Task: estimate the LDA result for perovskite SrTiO3 with 1 Ba for Sr in 4 formula units ((001) film clamped to the lattice of SrMoO3, space group Pm, pseudocubic axes a ≤ b) (remark: not checked against measurements; for one orientation of the dopants; the cell is polar, so this may be a frozen ferroelectric's response; omits the quantum motion that keeps real SrTiO3 non-polar; includes local shifts around the defects).
Answer: polarization estimated from nominal ionic charges 17.8 μC/cm²

Task: estimate the r2SCAN+rVV10 result for the etch step (*N)3SiF + H2O(g) → (*N)2SiF(OH) + *NH (H2O breaking the Si-N back bond) on amorphous Si₃N₄ with F and NH surface densities of 4.3 and 4.3 nm⁻², respectively (at the Si that starts bonded to F at 1.58, N at 1.73, N at 1.77 and N at 1.80 Å, whose 1.80 Å bond breaks, 1.16 nm² cell) (remark: one patch of a glass that a learned potential made; one site of one small amorphous model; the surface is metastable, as it has a lower form).
Answer: position of the slab's highest filled level prior to reaction, with the vacuum level set to zero -6.24 eV, lowest unoccupied level of the slab relative to the vacuum level before reaction -2.20 eV, Δμ⊥ per cell (initial surface → TS, outward positive) 0.03 e Å and partial atomic charge (Hirshfeld) of the reacting N in the transition structure -0.37 e

Q: What does r2SCAN+rVV10 give for wurtzite Al₀.₆₇Sc₀.₃₃N co-doped with Mg (4.17% of cation sites) and Hf (4.17% of cation sites) (stress-free, one quasi-random Al28Sc16Hf2Mg2N48 cell) (remark: not checked against measurements)?
A: The a-axis length is 3.298 angstrom and the c lattice parameter is 4.994 angstrom.

Q: What does r2SCAN-D4/SMD//B3LYP-D4 give for the H₃PO₄-facilitated splitting of the Si–N linkage of Si(NH₂)F₂-NH₂ (a molecular model of silicon nitride) by water in aqueous media (3 further explicit waters, etchant at 1 mol/L, associative path) (remark: this method missed its lab check)?
A: The Gibbs energy of the seventh transition state relative to the separated reactants (Si-N breaks, 25 °C) is -35.5 kJ/mol and the Gibbs free energy of the product complex relative to the separated reactants at 25 °C is -103.1 kJ/mol.

Task: estimate the LDA result for Si-doped Pca21 ZrO₂, 6.25% of cation sites, with (010)-layered dopants occupying adjacent cation planes in sequence (stress-free, Zr30Si2O64 cell, lowest unconstrained path found for polarization reversal in 32 formula units) (remark: not checked against measurements).
Answer: activation barrier for ferroelectric switching 43.1 meV per formula unit

Q: What does harmonic transition-state theory on rev-vdW-DF2 give for the decomposition of surface-bound SiHCH₃ to surface-bound CH₃ and SiH on silicon-terminated Mo₃Si(110) (remark: this method missed its lab check on barriers)?
A: The log₁₀ of the forward rate constant kf (s⁻¹) at 200 °C is 0.8, the log₁₀ of the forward rate constant kf (s⁻¹) at 300 °C is 2.8, the log₁₀ of the forward rate constant kf (s⁻¹) at 400 °C is 4.2 and the log10 of the reverse rate constant in s⁻¹ at 300 °C, per site at unit coverages is 5.2.

Task: estimate the LAK + Landauer transport result for C solute occupying an interstitial site at a Σ75 (3 4̄ 0)/(2 1̄1 10) asymmetric boundary in bcc Mo, θ = 52.2° (site ranked 57 of 140 from the most stable by a learned potential, 0.67 solute atoms per nm²) (remark: the same calculation in r2SCAN missed its lab check on pure metals' clean boundaries).
Answer: change in specific resistance relative to the clean grain boundary 0.032 fΩ m², specific resistance 1.03 fΩ m², average electron reflection coefficient, incident from the (3 4̄ 0) grain 54.3 %, average electron reflection coefficient, incident from the (2 1̄1 10) grain 53.6 % and Landauer conductance divided by cross-sectional area 0.5234 ×10¹⁵ S/m²

Task: estimate the DD-RSH-CAM result for Ga on Y's site in YAl3N4 [Cm] (an ordered alloy).
Answer: closest gallium–nitrogen distance, charge state +2 1.88 angstrom, off-centre displacement of the Ga atom at charge +2 0.43 angstrom, closest gallium–nitrogen distance, charge state +1 1.93 angstrom, off-centre displacement of the Ga atom at charge +1 0.17 angstrom, closest gallium–nitrogen distance, charge state 0 1.92 angstrom and off-centre displacement of the Ga atom at charge 0 0.04 angstrom

Q: What does r2SCAN+rVV10 give for the reaction O-H* + InMe3 → O-InMe2* + CH4 (first ligand exchange) on OH-terminated anatase TiO₂(001) with 4.7 terminal OH groups per nm² (1.28 nm² cell) (remark: not checked against measurements)?
A: The ΔE_ads before reaction (negative if bound) is -0.98 eV and the reaction energy at the most stable site found, from separated reactants to separated products is -2.40 eV.

Task: estimate the HSE06 result for interstitial C near the interface of SiO₂ on the polar faces of 4H-SiC (2.2 Å into the amorphous SiO2 from interface 2, the C face, (000-1), of 4H-SiC against SiO2, bonded to 2 O + 1 Si at charge +2, bonded to 1 O + 2 Si at charge -2, Fermi level at the VBM of 4H-SiC, against graphite) (remark: one site in one model; not checked against measurements).
Answer: defect formation energy in charge state +2 2.98 eV, defect formation energy in charge state -1 7.48 eV and defect formation energy in charge state -2 11.63 eV

Q: What does r2SCAN+rVV10 give for the reaction In* + 3 F* + 3 Zn(C2H5)2(g) → In vacancy + In(C2H5)3(g) + 3 ZnF(C2H5)(g) at a top In atom (originally bonded to 3 O and 3 F) on fluorinated bixbyite In2O3(111), with 3.4 F per nm² (1.78 nm² cell) (remark: this method missed its lab check on which materials etch)?
A: The overall reaction energy per removed atom is 5.64 eV.

Task: estimate the RPBE on r2SCAN geometries result for substitutional Rh on the Cu site in amorphous Cu₅₀Ta₅₀ (mean over sites) (remark: not checked against measurements; a learned potential made the glass; only 2 sites gave a value; sites were chosen for an easy hop of the host's atom).
Answer: binding energy with an adjacent copper vacancy, positive when binding is favorable 0.03 eV and migration barrier into a neighboring Cu vacancy 0.67 eV